Computed values

| formula | symmetry | functional | remark | result |
|---|---|---|---|---|
| orthorhombic MgNi | Cmcm | r2SCAN meta-GGA | the magnetic order is undecided | largest atomic magnetic moment 0.48 μB; magnetization 0.00 T; spin polarization ratio at the Fermi energy (absolute value) 0.00 %; lowest energy among non-FM spin configurations, referenced to FM -3 meV per magnetic atom |
| monoclinic Gd2Ge2O7 | C2/m | HSE06 hybrid DFT | - | largest atomic magnetic moment 6.87 μB; magnetization 0.00 T; lowest energy among non-FM spin configurations, referenced to FM -1 meV per magnetic atom |
| orthorhombic MnCu3As2 | Pmma | r2SCAN meta-GGA | - | largest atomic magnetic moment 4.07 μB; magnetization 0.00 T; spin polarization ratio at the Fermi energy (absolute value) 0.00 %; lowest energy among non-FM spin configurations, referenced to FM -113.4 meV per magnetic atom |
| monoclinic MnB3 | C2/m | r2SCAN meta-GGA | - | largest atomic magnetic moment 2.78 μB; magnetization 0.00 T; spin polarization ratio at the Fermi energy (absolute value) 0.00 %; lowest energy among non-FM spin configurations, referenced to FM -110.7 meV per magnetic atom |
| monoclinic Cs15Ca16VI16Br32 | Cm | r2SCAN0 | the magnetic order is undecided | largest atomic magnetic moment 3.17 μB; magnetization 0.01 T |
| trigonal Nb2PtSe6 | P-3m1 | r2SCAN meta-GGA | the magnetic order is undecided | largest atomic magnetic moment 0.58 μB; magnetization 0.10 T; spin polarization ratio at the Fermi energy (absolute value) 63 %; lowest energy among non-FM spin configurations, referenced to FM 0.0 meV per magnetic atom |
| cubic Ba2TiTaO6 | Fm-3m | r2SCAN meta-GGA | the magnetic order is undecided | largest atomic magnetic moment 0.40 μB; magnetization 0.07 T; spin polarization ratio at the Fermi energy (absolute value) 26 %; lowest energy among non-FM spin configurations, referenced to FM 1 meV per magnetic atom |
| monoclinic Li15MnO7N | Pm | PBE0 | - | largest atomic magnetic moment 3.83 μB; magnetization 0.00 T; lowest energy among non-FM spin configurations, referenced to FM -6 meV per magnetic atom |
| rhombohedral NaCr2Te4 | R-3m | r2SCAN+rVV10 | - | largest atomic magnetic moment 3.15 μB; magnetization 0.00 T; spin polarization ratio at the Fermi energy (absolute value) 0.00 %; lowest energy among non-FM spin configurations, referenced to FM -9 meV per magnetic atom |
| monoclinic La23RuO24(O2)12 | Pm | r2SCAN meta-GGA | the magnetic order is undecided | largest atomic magnetic moment 1.69 μB; magnetization 0.03 T; lowest energy among non-FM spin configurations, referenced to FM 0.0 meV per magnetic atom |
| NiGa2O4 | Imma | r2SCAN+U+rVV10 | - | largest atomic magnetic moment 1.68 μB; magnetization 0.00 T |
| La2NiO3F2 | C2/c | r2SCAN+U | - | largest atomic magnetic moment 1.68 μB; magnetization 0.00 T; lowest energy among non-FM spin configurations, referenced to FM -69.1 meV per magnetic atom |
| BeZr2SiTe2 | P-4m2 | r2SCAN meta-GGA | the magnetic order is undecided | largest atomic magnetic moment 0.26 μB; magnetization 0.00 T; spin polarization ratio at the Fermi energy (absolute value) 0.00 %; lowest energy among non-FM spin configurations, referenced to FM -1 meV per magnetic atom |
| CrTi2N3 | I4/mmm | r2SCAN meta-GGA | - | largest atomic magnetic moment 2.23 μB; magnetization 0.00 T; spin polarization ratio at the Fermi energy (absolute value) 0.00 %; lowest energy among non-FM spin configurations, referenced to FM -18 meV per magnetic atom |
| tetragonal Sr16MnCr7W8O48 | I4/m | r2SCAN+U | the magnetic order is undecided | largest atomic magnetic moment 4.11 μB; magnetization 0.06 T; spin polarization ratio at the Fermi energy (absolute value) 100 %; lowest energy among non-FM spin configurations, referenced to FM -92 meV per magnetic atom |
| orthorhombic CuPdO3 | Cmmm | r2SCANh | - | largest atomic magnetic moment 0.73 μB; magnetization 0.00 T; lowest energy among non-FM spin configurations, referenced to FM -14 meV per magnetic atom |
| cubic Li3GdN2 | Ia-3 | r2SCAN meta-GGA | - | largest atomic magnetic moment 6.86 μB; magnetization 0.00 T; lowest energy among non-FM spin configurations, referenced to FM -1 meV per magnetic atom |
| monoclinic Ag2BiO4 | C2/c | r2SCAN meta-GGA | - | largest atomic magnetic moment 0.33 μB; magnetization 0.00 T; lowest energy among non-FM spin configurations, referenced to FM -26 meV per magnetic atom |
| monoclinic EuBi17Sb6Se35Br | Pm | r2SCAN+rVV10 | the magnetic order is undecided | largest atomic magnetic moment 6.69 μB; magnetization 0.04 T; lowest energy among non-FM spin configurations, referenced to FM 0.0 meV per magnetic atom |
| Fe4GaPb | Amm2 | r2SCAN meta-GGA | - | largest atomic magnetic moment 2.79 μB; magnetization 1.22 T; spin polarization ratio at the Fermi energy (absolute value) 31 %; lowest energy among non-FM spin configurations, referenced to FM 9 meV per magnetic atom |
| monoclinic SrIrO4 | P2_1/c | r2SCAN meta-GGA | - | largest atomic magnetic moment 0.91 μB; magnetization 0.00 T; lowest energy among non-FM spin configurations, referenced to FM -208.3 meV per magnetic atom |
| rhombohedral Y3O | R-3c | r2SCAN meta-GGA | - | largest atomic magnetic moment 0.15 μB; magnetization 0.00 T; spin polarization ratio at the Fermi energy (absolute value) 0.00 % |
| tetragonal La16Ni8O33 | P-4 | r2SCAN+U | the magnetic order is undecided | largest atomic magnetic moment 1.55 μB; magnetization 0.00 T; spin polarization ratio at the Fermi energy (absolute value) 0.00 %; lowest energy among non-FM spin configurations, referenced to FM 0.0 meV per magnetic atom |
| orthorhombic Np2P2H | Ibam | r2SCAN meta-GGA | - | largest atomic magnetic moment 3.04 μB; magnetization 0.87 T; spin polarization ratio at the Fermi energy (absolute value) 95 %; lowest energy among non-FM spin configurations, referenced to FM 32 meV per magnetic atom |
| GdYGa18B4N24 | P1 | r2SCAN meta-GGA | the magnetic order is undecided | largest atomic magnetic moment 6.80 μB; magnetization 0.16 T; lowest energy among non-FM spin configurations, referenced to FM 0.0 meV per magnetic atom |
| Sc3O | P-3m1 | SCAN | the magnetic order is undecided | largest atomic magnetic moment 0.49 μB; magnetization 0.02 T; spin polarization ratio at the Fermi energy (absolute value) 1 %; lowest energy among non-FM spin configurations, referenced to FM -1 meV per magnetic atom |
| FeAuO3 | Pnma | r2SCAN+U | - | largest atomic magnetic moment 3.76 μB; magnetization 0.00 T; lowest energy among non-FM spin configurations, referenced to FM -189 meV per magnetic atom |
| tetragonal Pr7O8Te2 | I4mm | r2SCAN+rVV10 | 4f moments left out; the magnetic order is undecided | largest atomic magnetic moment 0.06 μB; magnetization 0.02 T; spin polarization ratio at the Fermi energy (absolute value) 29 % |
| monoclinic MoSi2O6 | C2/c | r2SCAN+U | - | largest atomic magnetic moment 1.09 μB; magnetization 0.21 T; lowest energy among non-FM spin configurations, referenced to FM 1 meV per magnetic atom |
| Ni9Al2O12 | C2/m | r2SCAN+U | - | largest atomic magnetic moment 1.65 μB; magnetization 0.00 T; lowest energy among non-FM spin configurations, referenced to FM -78 meV per magnetic atom |
| monoclinic Eu3Zn2Sb4 | C2/m | r2SCAN+rVV10 | - | largest atomic magnetic moment 6.84 μB; magnetization 0.97 T; spin polarization ratio at the Fermi energy (absolute value) 81 %; lowest energy among non-FM spin configurations, referenced to FM 6 meV per magnetic atom |
| triclinic MnSc14HfO24 | P-1 | PBE0 | the magnetic order is undecided | largest atomic magnetic moment 4.27 μB; magnetization 0.12 T; lowest energy among non-FM spin configurations, referenced to FM 0.0 meV per magnetic atom |